Compound, System, Functional, Remark, NQCC C_Q for ¹⁷O [MHz]
a-InGaZnO4 at a low density of 5.24 g/cm³, "O atom (bonded to 2 In and 1 Zn at 1.95 to 2.07 Å), defect-free, melt-quenched sample 1", LAK on r²SCAN geometries, such values missed their lab check; a learned potential made the glass, 4.66